Computed values

F-covered bixbyite In2O3(111) with 3.4 F atoms per nm², ligand transfer F* + SiHCl(CH3)2 → Cl* + SiHF(CH3)2, which hands Cl to a top In atom (originally bonded to 3 O and 3 F), in-plane supercell area: 1.78 nm2 by r2SCAN+rVV10 → length of the Cl–In bond formed in the reaction, in the product geometry 2.62 Å